Simulation summary

DFT (PBEsol) gives tetragonal InScTi2Ag2 (space group I4mm) (remark: doubtful: the cell and its end members may not have kept one structure) a mixing energy relative to InSc3Ag2 and InTi3Ag2 in the P4/mmm structure of 44.19 meV per atom.